Co₆FeMn (P4/mmm), biaxially strained by +1.2% in the (100) plane by DFT (PBEsol) (remark: doubtful) → spin polarisation near the Fermi level -4.96 %